Computed values

DFT-PBE predicts that strontium chromium rhenium oxide (space group Fm-3m) (remark: doubtful) has a heat of formation of -2.29 eV atom⁻¹.